## a-SiO2 (4.1 OH/nm²), reaction Mo(CO)6 → Mo(CO)5* + CO at a full inhibitor layer of pivalic acid (bound by tBuCOOH + OH* → C5H9O2* + H2O; 2.8 per nm²), surface cell area 1.45 nm², p = 10 Pa
transition-state theory on rev-vdW-DF2//r2SCAN+rVV10 results
remark: not checked against measurements; one patch of a glass that a learned potential made; the slab has a lower form; with estimated vibrations
log10 of the rate constant of the reaction from the adsorbed state in s⁻¹ (250 °C): -9.1

## Ta(111)/w-Al0.67Sc0.33N(0001)/Ta(111) capacitor in short circuit, 8 cation planes thick, ordered alloy with zigzag chains of the rarer cation, bcc Ta strained to fit the film, single domain
r2SCAN+rVV10 results
remark: the same calculation in HSE06 missed its lab check; the electrode is strained by up to 5.3%; an electrode reconstructed; an interface reacted
electron barrier (interface that the polarization points away from): 1.06 eV
electron barrier (interface that the polarization points toward): 0.60 eV
hole barrier (interface that the polarization points away from): 2.07 eV
hole barrier (interface that the polarization points toward): 2.54 eV

## a regular Si-Si bond with added 2 H near the interface of SiO2 on Si(001), 0.2 Å into the amorphous SiO2 from interface 2
DFT-HSE06 results
remark: one site in one model; not checked against measurements
binding energy (positive if bound) relative to 2 separate atoms of interstitial H 7.1 Å into the Si (Fermi level at the VBM of Si): 1.22 eV
binding energy (positive if bound) relative to 2 separate atoms of interstitial H 7.1 Å into the Si (Fermi level at mid-gap of Si): 2.35 eV
binding energy (positive if bound) relative to 2 separate atoms of interstitial H 7.1 Å into the Si (Fermi level at the CBM of Si): 2.15 eV

## gas-phase reaction TeCl(NiPr2) → TeCl + NiPr2
a collision-limit estimate on ωB97M(2)//PBE0-D3(BJ) results
remark: not checked against measurements; spin-orbit coupling is treated only roughly
log10 of an upper bound on the high-pressure rate constant in s⁻¹ (200 °C): -3.6
log10 of an upper bound on the high-pressure rate constant in s⁻¹ (300 °C): 0.3
log10 of an upper bound on the high-pressure rate constant in s⁻¹ (400 °C): 3.0

## polar orthorhombic (Pca21) HfO2, (011) layer biaxially strained by 0%
r2SCAN+rVV10 results
volume per cation site: 33.10 Å³
mean polar displacement of the anions from their fluorite sites: 0.286 Å
mean in-plane stress (positive if tensile): 0.0 GPa

## the second transition state in the aqueous cleavage of the Si-O bond of Si(NH2)2(OH)-OSiH3 (a cluster model of silicon oxynitride) by F⁻, 3 further explicit waters, etchant at 1 mol/L, associative path; at this point: Si-O breaks
ωB97M-V/SMD//B3LYP-D4 results
Si-O Wiberg bond order (bond to the leaving group): 0.10
intrinsic atomic orbital charge on the central Si: 1.88 e
intrinsic atomic orbital charge on the leaving O: -1.06 e

## bcc Mo(211) with one adsorbed Si atom per cell, 146 Å² surface cell
DFT-r2SCAN results
mean Mo-Si bond length between added atoms and the substrate: 2.75 Å

## diarsenic triselenide (space group C2/m, no. 12), Zn_i, under the most favourable growth conditions for the dopant, Δμ_Zn = -1.45 eV relative to the elemental phase
r2SCAN+rVV10 with HSE06 band edges results
remark: a lower state may be missing; not checked against measurements
formation energy with Fermi level at valence band top (charge +2): 0.40 eV
formation energy with Fermi level at valence band top (charge +1): 1.02 eV
formation energy with Fermi level at valence band top (charge 0): 1.25 eV
formation energy with Fermi level in mid gap: 1.25 eV